According to RPBE//rev-vdW-DF2, the reaction SiH3N(CH3)2* → SiH2N(CH3)2* + H* on Si-terminated Mo3Si(110) precovered with 16.3 O per nm² (1.35 nm² cell) (remark: the surface itself rearranges; the layer rearranges into a lower form than its reference; it may split as it lands; counts from the reactant's rearranged layer; the top may be too high, as its layer is in a higher form than the reactant's; the search may have missed a lower arrangement of the layer; may include a further rebuilding of the surface) has an activation energy (Ea) relative to the adsorbed reactant state of 1.44 eV.
At the r2SCAN+rVV10//rev-vdW-DF2 level, I transfer to the surface (MoI4* → MoI3* + I*) on the Si-terminated (112) slab of tetragonal MoSi2 with a preadsorbed H layer of 7.3 atoms nm⁻² (A = 1.24 nm²) (remark: the same calculation in rev-vdW-DF2 missed its lab check on clean surfaces' barriers; the surface itself rearranges; the layer rearranges into a higher form than its reference, and a lower one may exist; it may split as it lands) shows an activation energy (Ea) relative to the adsorbed reactant state of 0.25 eV.
At the rev-vdW-DF2 level, the surface reaction CH3NCH2* → CH3N* + CH2* on θ-phase CuAl2(101) (Al/Cu termination) (remark: this method missed its lab check) shows an activation energy (Ea) relative to the adsorbed reactant state of 1.49 eV and a transition-state level on the energy profile, with the gas-phase reactant as zero of -0.09 eV.
At the r2SCAN+rVV10//rev-vdW-DF2 level, the bond-breaking step CH3CH2OH* → CH2CH2OH* + hydrogen adatom on molybdenum (110) with a preadsorbed CH2CHCHCH2 density of 1.8 nm⁻² (A = 1.12 nm²) (remark: the same calculation in rev-vdW-DF2 missed its lab check on clean surfaces' barriers; the layer has a lower arrangement that the search missed) shows an activation energy (Ea) relative to the adsorbed reactant state of 0.78 eV, a reverse reaction barrier with respect to separately adsorbed products of 1.54 eV and a ΔEa,app (covered − clean), with gas-phase reference states of 0.27 eV.